DFT results

At the Stillinger-Weber (force field) level, monoclinic ordered Zn0.625Cd0.375S (Cm) shows an enthalpy of mixing ΔH_mix from the P63mc end members ZnS and CdS of 15.84 meV atom⁻¹.